{"formula": "defect complex of an oxygen vacancy and an added hydrogen atom near the a-SiO2/a-InGaZnO4 heterointerface (model 2)", "case": "3.2 angstroms inside the InGaZnO4 (amorphous) from interface 1", "xc": "r²SCAN", "remark": "one site in one model; the defect moves or rebonds away from this site; an unsure charge correction; a lower structure may be missing; the passivant doesn't stay bonded at the defect; includes a wider rearrangement of the stack; not checked against measurements", "binding energy with respect to atomic H (positive = exothermic binding), q = +2 → +2 [eV]": 1.34, "E_bind of H (isolated-atom reference, positive = stable against loss of the atom), EF at the amorphous InGaZnO4 VBM [eV]": 4.36, "dissociation energy for release of a free H atom, EF at midgap of a-InGaZnO4 [eV]": 3.60, "energy released on binding a free H atom, with the Fermi level at the conduction-band minimum of amorphous InGaZnO4 [eV]": 2.85}